Simulation summary

When Ba1 O6 Sn1 Sr1 Zr1 in F4̄3m, cubic is calculated with PBEsol, the mean atomic volume is 14.0 Å^3/atom.